At the DFT-HSE06 level, N_Se + V_Se (same atomic plane) in a free-standing 2H-MoSe2 ML (remark: the defect holds the carrier little better than the perfect sheet does; such values missed their lab check) shows a double acceptor level (-/2-) above E_v of 2.33 eV, a double acceptor level (-/2-) below E_c of -0.35 eV and a CTL (-1/-2) w.r.t. vacuum of -3.40 eV. According to DFT-HSE06, a N_i center in low quartz (silica) (remark: a lower state may be missing; the host's gap may be too narrow; this method missed its lab check) has a transition level (-/3-) above E_v of 6.28 eV and a transition level (-/3-) below E_c of 1.54 eV.